We ran MACE-MPA-0 (machine-learned potential) on Sr2ZnSbP (space group Ima2, no. 46) and found that its enthalpy of formation is -0.85 eV atom⁻¹.

We ran TM on Y_Pd in Cu3Au-type PdCu3 (substituted fraction x = 1/8) (remark: doubtful: it includes the strain energy of another functional's geometry) and found that its substitutional energy is 0.94 eV.

We ran HSE12s on the (100) facet of Pt-Al compound PtAl3 (space group Pnma, no. 62) (thickness t = 10.2 Å) (remark: doubtful: it includes the strain energy of another functional's geometry) and found that its surface energy is 1.65 J/m^2.

We ran rev-vdW-DF2 on α-SnSe (space group Pnma, no. 62) and found that its CBM effective mass is 0.16 m_0.

We ran r2SCAN+D3(BJ)-ATM on the (101) surface of anatase TiO2 (space group I41/amd) (14.0 Å film) and found that its surface energy is 0.82 J/m^2. Measurements on TiO2 (anatase, I41/amd) find a mean surface energy of 0.7 J/m².

We ran PET-OMat-S (machine-learned potential) on La2Ni2Ga (space group Cmmm) and found that its bulk modulus B0 is 63 GPa.

We ran r2SCAN+D3(BJ) on a 2D sheet of HfTaS2Se2 (space group Cm, no. 8) (2-layer) and found that its average DOS within approximately ±0.2 eV of the Fermi level is 0.372 states/eV per atom.

When Al_Mg (next to 3 Ir and 5 Rh) in Mg-Ir-Rh compound Mg4IrRh3 (space group R-3m, no. 166) (substituted fraction x = 1/16) is calculated with r2SCAN, the unit-cell parameter a is 4.358 Å, the c lattice constant is 21.37 Å, the average distance from the dopant site to its 8 nearest neighbors is 2.604 Å and the relative variation of the volume per atom is -0.775 %.

When V_Ga^{0} (site 2 of 2) in magnesium gallium tin nitride MgGa2SnN4 (space group Pm, no. 6) (32 atoms/cell) is calculated with HSE06, the theoretical largest eigenvalue gap in the neighborhood of the Fermi level is 1.654 eV, the theoretical electronic gap between occupied and empty levels is 1.654 eV, the net spin magnetisation per cell is 3 Bohr magnetons and the maximum site-projected spin moment is 0.706 Bohr magnetons.

When a neutral S vacancy (next to 2 Co and 2 Cu) in Co3Cu3S8 (space group R-3m) (28-atom cell, from the pure elements) is calculated with PBEsol, the E_f is 1.43 eV.

When Al_Pd in pyrite-type PdSe2 (substituted fraction x = 1/8) is calculated with PBEsol, the average DOS within approximately ±0.4 eV of the Fermi level is 0.583 states/eV per atom.

We ran PET-MAD-S 1.6 (machine-learned potential) on the hafnium zirconium silicide HfZr5Si3 (space group Amm2, no. 38) and found that its bulk modulus B0 is 115 GPa.

When a neutral Mo vacancy (site 5 of 8) in WMo9Ge4Si2 (space group P1) (32-atom cell, from the pure elements) is calculated with PBEsol, the E_f is 1.61 eV.

We ran r2SCAN+rVV10 on the barium nickel oxide Ba3NiO4 (space group R-3c, no. 167) and found that its maximum site-projected spin moment is 1.369 Bohr magnetons.

We ran HSE06 on the Sc-Co-Rh-Sn compound Sc2Co3RhSn2 (space group Fmmm, no. 69) and found that its theoretical energy gap is 0.00 eV.

When Bi substituting for Cd in Mg2CdZnS4 (space group I-42m) (1 in 4) is calculated with r2SCAN, the substitutional energy is 3.07 eV.

We ran HSE06 on the silver thallium aluminum sulfide Ag2TlAlS4 (space group I-4, no. 82) and found that its theoretical electronic gap between occupied and empty levels is 1.573 eV.

When V_Ge^{0} in ordered Sn0.5Ge0.5Se2 (space group P-42c, no. 112) (24 atoms/cell) is calculated with HSE06, the average outward relaxation of the first-neighbor shell around the defect is -0.508 Å and the largest displacement of a host atom is 0.827 Å.

We ran r2SCAN0 on As_O (site 4 of 5) in strontium tantalum oxide Sr2Ta2O7 (space group Cmcm, no. 63) (substituted fraction x = 1/28) and found that its theoretical electronic gap between occupied and empty levels is 2.606 eV, its net spin magnetisation per cell is 1 Bohr magnetons and its maximum site-projected spin moment is 0.467 Bohr magnetons.

We ran HISS+SOC on the (010) facet of In4AlP2Sb3 (space group Imm2, no. 44) (thickness t = 8.8 Å) and found that its theoretical energy gap is 1.21 eV.

We ran HSE06 on the rubidium calcium chloride RbCa2Cl5 (space group Immm, no. 71) and found that its theoretical direct gap Eg,dir is 6.149 eV.

When the (010) facet of Pt-Ni-Cu compound PtNi2Cu3 (space group Cm, no. 8) (thickness t = 7.8 Å) is calculated with PBEsol, the net magnetization is 0.17 μ_B/atom.

We ran MS-PBEl on the Fe-Sn compound Fe3Sn (space group Fm-3m, no. 225) and found that its average DOS within approximately ±0.4 eV of the Fermi level is 0.890 states/eV per atom, its spin polarization P close to the Fermi level is -51.21 % and its maximum site-projected spin moment is 2.598 Bohr magnetons. When Fe3Sn (D0_19, P63/mmc) is measured, the ordered moment is 2.27 μB (for Fe, 77 K).

When Bi substituting for Sn in Zn2SnSiN4 (space group I-4) (1 in 5) is calculated with r2SCANh, the theoretical largest eigenvalue gap in the neighborhood of the Fermi level is 0.985 eV, the theoretical electronic gap between occupied and empty levels is 0.681 eV, the net spin magnetisation per cell is 1 Bohr magnetons and the maximum site-projected spin moment is 0.182 Bohr magnetons.

We ran r2SCAN+SOC on Au_Mg (4-fold site) in β′-Mg9Si5 (substituted fraction x = 1/18) (remark: doubtful: it includes the strain energy of another functional's geometry) and found that its substitutional energy is -0.12 eV.

We ran HSE06+D3(BJ) on Zr3SiS8 (space group P-3m1, no. 164) (remark: doubtful: it includes the strain energy of another functional's geometry) and found that its ΔH_mix relative to SiS2 (P-3m1) and ZrS2 (P-3m1) is 100.2 meV/atom.

We ran r2SCAN on the (001) facet of Sr-Mg compound SrMg4 (space group I4/m, no. 87) (thickness t = 10.6 Å) and found that its average DOS within approximately ±0.2 eV of the Fermi level is 0.655 states/eV per atom.

When Cl_Se in SnSSe (space group P63mc, no. 186) (Cl doping level: 25%) is calculated with r2SCAN+D3(BJ), the unit-cell parameter a is 3.755 Å, the c lattice constant is 12.20 Å, the average distance from the dopant site to its 3 nearest neighbors is 2.812 Å and the relative variation of the volume per atom is 0.599 %.

We ran r2SCAN on La8SiSb5Bi2 (space group Ibam, no. 72) (near configuration) and found that its minimum Si–Si separation is 4.625 Å.

When the Zr-Fe-Ni compound Zr2Fe3Ni (space group R-3m, no. 166) is calculated with PBEsol (remark: not the ground state), the average DOS within approximately ±0.4 eV of the Fermi level is 1.131 states/eV per atom, the spin polarization P close to the Fermi level is -11.08 % and the maximum site-projected spin moment is 1.263 Bohr magnetons.

We ran rev-vdW-DF2 on Ta substituting for Mo in H2MoO3Cl2 (space group Pmn21) (1 in 4) and found that its substitutional energy is -0.56 eV.

We ran HLE17 on In substituting for Ge in Co2Ge (space group P4/nmm) (1 in 8) and found that its average DOS within approximately ±0.4 eV of the Fermi level is 0.785 states/eV per atom, its spin polarization P close to the Fermi level is -53.73 %, its net spin magnetisation per cell is 18.43 Bohr magnetons and its maximum site-projected spin moment is 1.380 Bohr magnetons.